Calculated properties

r²SCAN+D3(BJ) predicts that a 2D form of Pt2Se6Sn in P-31m, trigonal (2 monolayers) has a mean electron mass of 1.00 electron masses.
HISS gives a 2D form of GeS2Se2Sn in P21/m, monoclinic (1L) (remark: doubtful) a mean electron mass of 0.34 electron masses.
DFT-PBEsol gives PbSe5Sr4 in I4/m, tetragonal (remark: doubtful) a mean electron mass of 0.24 electron masses.
vdW-DF-cx gives chalcopyrite As2CdSi a mean electron mass of 0.05 electron masses.
optB88-vdW predicts that Ag2GeS4Sr in I222, orthorhombic has a mean electron mass of 0.23 electron masses.
TM predicts that Ba2Hf3O8 in C2/m, monoclinic has a mean electron mass of 0.58 electron masses.
DFT-r2SCAN gives GeO3Zn ilmenite a mean electron mass of 0.25 electron masses.
GLLB-SC gives Y4N2STe2 in C2/m (remark: doubtful) a mean electron mass of 0.70 electron masses.
HSE06+D3(BJ) predicts that a 2D form of ClCuSe2 in P21/c, monoclinic (5 monolayers) has a mean electron mass of 0.97 electron masses.
DFT-r2SCAN predicts that MgHgS2 in Cm has a mean electron mass of 0.20 electron masses.
DFT-PBEsol predicts that AlGaLi2Se2Te2 in P1, triclinic has a mean electron mass of 0.28 electron masses.
DFT (LDA) gives Al2As2BP in P3m1, trigonal a mean electron mass of 0.17 electron masses.
DFT-r2SCAN gives K2PbSe4Sn2 in C2/m, monoclinic a mean electron mass of 0.29 electron masses.
TASK predicts that HgKTeTl in F-43m, cubic has a mean electron mass of 0.38 electron masses.
DFT-HSE06 predicts that LiAuBr2 in R-3m has a mean electron mass of 0.41 electron masses.
DFT-HSE06 gives BiCa3Na3Sb2 in P-62m, hexagonal a mean electron mass of 0.13 electron masses.
DFT-r2SCAN predicts that a 2D form of AlGaS3 in Cmc21, orthorhombic (1L) has a mean electron mass of 0.34 electron masses.
r²SCAN+D3(BJ) predicts that a 2D form of BiHO6Se2 in Cc, monoclinic (2 monolayers) has a mean electron mass of 0.98 electron masses.
DFT-r2SCAN gives Cs4Te5Se in Cm a mean electron mass of 0.44 electron masses.
DFT-r2SCAN gives K2RbAg3O6 in P2/m a mean electron mass of 0.79 electron masses.
r²SCAN+D3(BJ) gives HfS3Se3Zr2 in Cm, monoclinic (remark: doubtful) a mean electron mass of 0.60 electron masses.
rVV10 gives GeO6Pd2 in C2/m, monoclinic a mean electron mass of 0.92 electron masses.
In the lab, Nb2O5 (phase not stated) shows an electron mass of 3 m_e (density-of-states). r²SCAN+rVV10 gives Nb2O5 in P21/m, monoclinic (remark: doubtful) a mean electron mass of 1.04 electron masses.
DFT-r2SCAN predicts that Hf4N8SnZr in Amm2, orthorhombic has a mean electron mass of 0.43 electron masses.